First-principles data

alpha-quartz SiO2 (#154), Tc_Si, charge +2, spin 1/2, about C2 symmetry, nucleus: Tc with 4 O at 1.74 to 1.75 Å, part of the defect and with the most spin by PBEsol on HSE06 geometries (remark: not checked against measurements; the sign means little, as η is near 1) → quadrupole coupling eQVzz/h of ⁹⁹Tc 15.0 MHz